Calculations on VSnS3Se (space group P3m1) with PBEsol+SOC yield a calculated Eg of 0.00 eV. Calculations on Cl6 I1 P1 (space group P4̄2₁m) (at a pressure of 2 GPa) with r²SCAN+D3(BJ) yield a mean atomic volume of 26.6 Å³ per atom.